DFT results

| crystal | space group | case | method | estimated depth of the Eu²⁺ 5d level below the conduction band minimum [eV] |
|---|---|---|---|---|
| Sr₆Mg₇H₂₆ | C2/m | - | r2SCAN+U, at the ground state's structure | 0.66 |
| KSrP | Pnma | - | r2SCAN+U, at the ground state's structure | 0.02 |
| sodium potassium fluorosilicate | F-43m | - | r2SCAN+U, at the ground state's structure | 1.00 |
| K₅AlO₄ | I222 | site: K1 | r2SCAN+U ΔSCF estimate | 0.34 |
| barium dibromide | Pbca | - | r2SCAN+U, at the ground state's structure | 1.11 |
| strontium tetrafluoroberyllate | P2₁/c | - | r2SCAN+U, at the ground state's structure | 0.67 |
| strontium thioaluminate | P4/nbm | - | r2SCAN+U, at the ground state's structure | 1.01 |
| NaBaThF7 | P21/m | - | r2SCAN+U, at the ground state's structure | 0.21 |
| CaSiN2 | P212121 | - | r2SCAN+U, at the ground state's structure | 1.18 |
| KYSiS₄ | P2₁ | - | r2SCAN+U, at the ground state's structure | 0.77 |
| strontium dibromide | Pbca | - | r2SCAN+U, at the ground state's structure | 1.12 |
| Ba₂Ca(BO₃)₂ | C2/m | - | r2SCAN+U ΔSCF estimate | 0.78 |